First-principles data

Q: What does r2SCAN give for an O atom (bonded to 2 In, 1 Ga and 1 Zn; 3.64 Å from the defect) at an O vacancy holding two H (charge +2; as one H on metal and a hydroxyl; the missing O was bonded to 1 In, 1 Ga and 1 Zn; nearest metals In at 2.0 Å, Ga at 2.0 Å, Zn at 2.5 Å, Zn at 2.9 Å and Ga at 2.9 Å) in amorphous InGaZnO4 (cooled at 3 K/ps) (remark: not checked against measurements; a learned potential made the glass; without the cell's charged background, about 0.2 eV higher per unit of positive charge; with the core hole its sign may differ)?
A: The initial-state contribution to the O 1s binding energy shift from the average over O atoms in the defect-free film is 0.73 eV and the initial-state contribution to the O 1s binding energy shift, referenced to the same atom with no defect present is 0.35 eV.